Within DFT-LDA, TiVPtS6 (Cm) (-1% biaxial strain in the (010) plane) is found to have a net moment of 0.11 μB/atom.
Within HSE, tetragonal Zr3Mg5 (#139) ((001) biaxial strain, ε = -1.5%) is found to have a calculated band gap of 0.00 eV.
monoclinic Sn2BaO3 (#15) was studied in r²SCAN, where its calculated smallest direct gap equals 1.865 eV.
monoclinic Ta2AlScO8 (#3) was studied in GGA-PBEsol, where its hole mass (harmonic mean over directions) equals 1.885 m_e and its median energy of the optical transitions equals 7.907 eV.
rhombohedral BiInNa2I6 (#146) ((0001) biaxial strain, ε = -0.5%) was studied in r²SCAN, where its hole mass (harmonic mean over directions) equals 0.442 m_e.
tetragonal ordered Cd0.5Zn0.5Se0.25Te0.75 (#115) was studied in HSE, where its lattice constant a equals 4.405 Å, its lattice constant c equals 12.53 Å, its density equals 5.582 g/cm³ and its mean distance to the nearest neighbour equals 2.675 Å.
Within r²SCAN, tetragonal Ni2PdTa (#123) (remark: without LO-TO splitting) is found to have a top optical phonon of 244 cm-1.
orthorhombic PbNb5 (#65) was studied in TM, where its density of states within about 0.2 eV of the Fermi level equals 0.845 states/eV per atom.
rhombohedral NbLu2NaO6 (#146) (R3 chemical order, 75% hetero-pairs) was studied in GGA-PBEsol, where its energy relative to the R3 order with 100% unlike pairs equals -16.36 meV/atom.
Within MACE-MPA-0+D3(BJ) (machine-learned potential), cubic Li9NSe3 (#221) is found to have a bulk modulus of 54 GPa.
Within HSE, ZrNbMo2Cr4C4 (I4mm) (at 5 GPa) is found to have a volume of 11.1 Å³/atom.
Within PET-OMat-S (machine-learned potential), CoPt5Cu4 (P4/mmm) is found to have a volume of 13.8 Å³/atom.
Within GGA-PBEsol, tetragonal Fe3Ta2Zr (#123) (biaxially strained by +2.4% in the (001) plane, cell otherwise fixed) is found to have a net moment of 0.34 μB/atom.
tetragonal Ba2TeSe2 (#139) was studied in RPA@r2SCAN, where its energy of formation equals -1.85 eV/atom.
Within PET-OMat-S (machine-learned potential), trigonal GdLi3Sb2 (#164) is found to have a volume of 21.7 Å³/atom.
hexagonal GaZr6Si (#187) was studied in HSE, where its calculated band gap equals 0.00 eV.